Simulation summary

| crystal | symmetry | case | functional | remark | result |
|---|---|---|---|---|---|
| NiSi | #62 | unsupported nanowire of diameter 2.04 nm with its axis along [010], made, Ni₄₆Si₄₆ per period, 92 atoms in total | r2SCAN | - | average bond length change upon relaxation from the ideal cut -0.8 %; largest center-to-center distance between atoms across the nanowire 19.6 angstrom |
| Sb-doped 2H-WS₂ (P63/mmc, 6.25% of S sites substituted, 2.3×10²¹ cm⁻³) | - | bulk layered structure, periodically repeated neutral impurities, r2SCAN+rVV10 lattice of the pure host, spin-orbit coupling not included | HSE06 on r2SCAN+rVV10 geometries | not checked against measurements; unreliable, as the coarse k-mesh may polarize the carriers falsely; its carriers are neither clearly free nor bound | VBM spin splitting (minority − majority) 0.034 eV; conduction band edge spin splitting (minority minus majority) 0.017 eV |
| the reaction cyclo[CCH2CH2CHCCHCH2CH]* → cyclo[CCHCH2CHCCHCH2CH]* + H* on Pt(111) | - | - | r2SCAN+rVV10//rev-vdW-DF2 | the same calculation in rev-vdW-DF2 missed its lab check | activation energy from the adsorbed reactant 0.75 eV |
| amorphous In-Ga-Zn-O (In:Ga:Zn = 2:1:3) | - | O atom (bonded to 1 In, 1 Ga and 1 Zn; 3.51 Å from the defect) at interstitial H (charge -1; as a hydroxyl; nearest metals Zn at 2.5 Å, In at 2.7 Å, Zn at 2.7 Å, Zn at 2.8 Å and In at 3.1 Å) | LAK on r2SCAN geometries | such values missed their lab check; a learned potential made the glass; metals trap two of the electrons, and in HSE06 such forms are almost never as stable as charge +1; includes a lasting rearrangement of the glass | nuclear quadrupole coupling constant C_Q of ¹⁷O 4.82 MHz |
| O vacancy complexed with NH near the amorphous Al₂O₃/monolayer MoS₂ interface | - | z = 1.5 Å into amorphous Al₂O₃, with z = 0 at interface 1 | HSE06+D3(BJ) | one site in one model | integrated spin density in charge state +1 1 Bohr magnetons; Hirshfeld spin on the main spin-bearing atom, N, q = +1 0.78 Bohr magnetons |
| C | #227 | Al–S complex (AlC–SC), charge 0, spin 1/2, about Cs symmetry, nucleus: C with 4 C at 1.51 to 1.55 Å, 3.92 Å from the atom with the most spin, mean of 2 alike | PBEsol on HSE06 geometries | - | carbon-13 contact hyperfine coupling 30.4 MHz; b(¹³C) (where A∥ = a + 2b) 1.63 MHz; net spin within the atom's Voronoi cell 0.020 electrons |
| CH₃C(CH)OH adsorbate on Al/Cu-terminated η2-CuAl(001) slab (axes b < c < a) | - | - | r2SCAN+rVV10//rev-vdW-DF2 | the same calculation in rev-vdW-DF2 missed its lab check; some starts fell apart, so it may be short-lived | formation energy w.r.t. CH₄(g) + H₂O(g) + H₂(g) 2.74 eV |
| exit-channel complex of the gas-phase MoO₂(CH₃)Br + Al(CH₃)₃ → MoO₂(CH₃)₂ + Al(CH₃)₂Br ligand exchange | - | spin singlet | ωB97M-V//ωB97X-D3(BJ) | not checked against measurements | H(298 K) − ΣH(free reactants, 298 K) -154.0 kJ/mol |